With r2SCAN, we obtain for H_O-doped Zn2SnO4 (P4122) at 3.12% site fraction, 1.5×10²¹ H/cm³ (supercell with periodic neutral dopants, first shell 3 Zn and 1 Sn, lattice vectors of the undoped host (r2SCAN), local symmetry 1, scalar-relativistic (no SOC)) (remark: not checked against measurements) a doping-induced shift of the lowest VBM-derived level of -0.062 eV, a share of the valence-band-edge spectral weight in the lowest split level of 23 %, a doping-induced shift of the second-lowest sublevel of the split valence band edge of 0.012 eV and a Bloch spectral weight of the second level of the split VBM in order of increasing energy of 53 %.
With HSE06 on r²SCAN geometries, we obtain for cubic SrTiO3 (Pm-3m) with a 2.08% H fraction on the O sublattice (1.0×10²¹ cm⁻³) (non-SOC calculation, ordered array of neutral impurities, host at its undoped r2SCAN lattice constants) (remark: not checked against measurements) a doping-induced shift of the lowest VBM-derived level of -0.259 eV, a share of the valence-band-edge spectral weight in the lowest split level of 15 %, a doping-induced shift of the second-lowest sublevel of the split valence band edge of -0.055 eV, a Bloch spectral weight of the second level of the split VBM in order of increasing energy of 45 %, a doping-induced shift of the third-lowest level into which the valence band edge splits of -0.007 eV and a spectral weight of level 3 (third-lowest in energy) of the split valence band edge of 33 %.
With LAK on r²SCAN geometries, we obtain for F-43m InP with [Sn_P] = 1.2×10²¹ cm⁻³ (6.25% of P sites) (non-SOC calculation, ordered array of charge-neutral dopants, undoped r2SCAN+rVV10 cell parameters) (remark: not checked against measurements; its carriers are neither clearly free nor bound; the valence band edge is ill-defined) a doping-induced shift of the lowest VBM-derived level of -0.449 eV, a share of the valence-band-edge spectral weight in the lowest split level of 34 %, a doping-induced shift of the second-lowest sublevel of the split valence band edge of 0.487 eV and a Bloch spectral weight of the second level of the split VBM in order of increasing energy of 63 %.
Calculations on Te-doped AlN (P63mc, 1.39% of N sites substituted, 6.7×10²⁰ cm⁻³) (neutral dopant superlattice, lattice fixed at the undoped r2SCAN value, Cs site, without SOC) with TASK on r²SCAN geometries (remark: not checked against measurements) yield a ΔE_VBM (doped − undoped, lowest sublevel, minority spin) of -0.108 eV, a share of the valence-band-edge spectral weight in its lowest-energy split component (minority spin) of 78 %, a doping-induced shift of the second-lowest level of the split valence band edge (minority spin) of 0.559 eV and a VBM spectral weight in the second lowest of its split levels (minority spin) of 17 %.